Within r2SCAN, an O atom (bonded to 2 In and 1 Ga; 2.89 Å from the defect) at an O vacancy holding one H (charge -1; as H on metal; the missing O was bonded to 2 In and 1 Ga; nearest metals Ga at 1.9 Å, In at 2.3 Å, In at 2.3 Å, In at 3.3 Å and In at 3.5 Å) in a-InGaZnO (In:Ga:Zn = 3:2:1) (remark: such values missed their lab check; a learned potential made the glass; it may ionize in a larger cell; metals trap two of the electrons, and in HSE06 such forms are almost never as stable as charge +1) is found to have a ¹⁷O quadrupolar coupling constant C_Q of 4.95 MHz and an EFG tensor asymmetry of 0.70.
Within r2SCAN, Si on Hf's site next to Si on Hf's site in HfSiO4 (I41/amd) (charge -2) (remark: such values missed their lab check) is found to have an initial-state O 1s core-level binding energy shift relative to the pristine crystal for an atom 3.1 Å from the defect center of -0.83 eV, an initial-state O 1s core-level binding energy shift relative to the pristine crystal for an atom 3.2 Å from the defect center of 0.44 eV, an initial-state O 1s core-level binding energy shift relative to the pristine crystal for an atom 3.3 Å from the defect center of -0.98 eV, an initial-state O 1s ΔBE referenced to the defect-free host (1 atom, distance to defect center 3.6 Å, algebraic minimum over 2 nonequivalent sites at that distance) of -1.65 eV, an initial-state O 1s core-level binding energy shift relative to the pristine crystal for an atom 3.6 Å from the defect center (higher value of 2 inequivalent site types at that distance) of 0.57 eV and an initial-state O 1s ΔBE referenced to the defect-free host (1 atom, distance to defect center 3.8 Å, algebraic minimum over 2 nonequivalent sites at that distance) of -1.73 eV.
An O atom (bonded to 1 Ga and 2 Zn; to 1 Ga and 3 Zn without the defect; 3.89 Å from the defect) at an O vacancy (charge 0; the missing O was bonded to 4 Zn; nearest metals Zn at 1.7 Å, Zn at 1.8 Å, Zn at 2.0 Å, Zn at 3.1 Å and Zn at 3.3 Å) in non-crystalline Ga-Zn oxide of metal composition Ga:Zn = 1:2 was studied in r2SCAN (remark: not checked against measurements; a learned potential made the glass; with the core hole its sign may differ), where its O 1s XPS binding energy shift (initial-state approximation) referenced to the mean of all O sites in the defect-free film equals -0.58 eV and its ΔEB(O 1s, initial state) with respect to the same site in the defect-free cell equals -0.40 eV.
Within HSE06, O_i near the SiO2/4H-SiC(11-20) interface (0.4 Å into the amorphous SiO2 from interface 2, bonded to 1 C + 2 Si at charge 0, bonded to 2 Si at charge -2, Fermi level at the VBM of 4H-SiC, against O2 molecules) (remark: one site in one model; its rebonding leaves an atom further out short of a bond; not checked against measurements) is found to have an E^f (q = -2) of 4.48 eV.
cleavage of the Si–O bond in Si(CH3)(OH)2-OSiH3, a molecular model of low-k organosilicate glass, by aqueous H3PO4 (1 further explicit water, etchant at 1 mol/L, associative path) was studied in ωB97M-V/SMD//B3LYP-D4 (remark: this method missed its lab check), where its ΔG‡ component at 25 °C from the electronic energy in vacuum equals 52.5 kJ mol⁻¹, its continuum solvation contribution to ΔG‡ at 25 °C equals -19.1 kJ mol⁻¹, its zero-point energy contribution to the Gibbs free energy of activation at 25 °C equals 5.2 kJ mol⁻¹, its thermal correction to ΔH‡ at 25 °C (ZPE not included) equals -0.9 kJ mol⁻¹ and its −TΔS contribution to ΔG‡ at 25 °C equals 52.9 kJ mol⁻¹.
The recoil ejection of Cl from the surface of hydroxylated α-Al2O3(0001), with 15.3 bridging OH per nm², then modified (OH replaced by Cl: 0.7 per nm²) (kick along the outward normal to the Cl atom, which has 1 Cl-Al bond to the surface and is outermost, 1.37 nm² cell at 0 K, one trajectory after a recoil of 6.358 eV) was studied in r²SCAN molecular dynamics, where its potential energy change at 8.8 fs equals 0.22 eV, its potential energy change at 17.8 fs equals 0.57 eV, its potential energy change at 26.8 fs equals 0.90 eV, its potential energy change at 37.3 fs equals 1.35 eV, its potential energy change at 46.3 fs equals 1.77 eV and its potential energy change at 56.8 fs equals 2.22 eV.
An O atom (bonded to 1 In and 3 Zn; 2.80 Å from the defect) at interstitial H (charge -1; as H on metal; nearest metals Zn at 1.8 Å, In at 2.0 Å, In at 3.3 Å, In at 3.3 Å and In at 3.4 Å) in non-crystalline In-Zn oxide of metal composition In:Zn = 5:1 was studied in r2SCAN (remark: not checked against measurements; a learned potential made the glass; usually not the lowest form at this charge; without the cell's charged background, about 0.2 eV higher per unit of positive charge; with the core hole its sign may differ), where its O 1s XPS binding energy shift (initial-state approximation) referenced to the mean of all O sites in the defect-free film equals -0.51 eV and its ΔEB(O 1s, initial state) with respect to the same site in the defect-free cell equals -0.32 eV.
NbO(OH)2–ONbO(OH)2 + H2O (aqueous Nb–O cleavage, Nb2O5 cluster model) (3 further explicit waters, in pure water, hydrolysis) was studied in PBE0-D3(BJ)/SMD//B3LYP-D4 (remark: this method missed its lab check; includes the metal's uptake of water; the metal may hold too few waters; forms with a further bridge, which can be much lower, were left out), where its Gibbs free energy of association of the separated reactants into the reactant complex at 25 °C equals -13.5 kJ mol⁻¹, its G(TS) − ΣG(isolated reactants) for Nb–O bond cleavage at 25 °C equals 20.0 kJ mol⁻¹ and its relative Gibbs energy of the post-reaction complex (25 °C, separated reactants as zero) equals 7.2 kJ mol⁻¹.